Calculated properties

When C on O's site next to N on O's site in monoclinic ZrO2 (P21/c) (charge 0, spin 1/2, on the O site with 4 Zr at a mean 2.21 Å and the O site with 3 Zr at a mean 2.09 Å, about C1 symmetry, nucleus: Zr with 5 O at 2.03 to 2.46 Å, 1 C at 2.13 Å and 1 N at 2.15 Å, 2.15 Å from the atom with the most spin) is calculated with PBEsol on HSE06 geometries (remark: this charge is never the stable one; the isotropic part is numerically unsure by about 3 MHz; the isotropic part lacks core polarization), the isotropic component of the ⁹¹Zr hyperfine tensor is 9.65 MHz.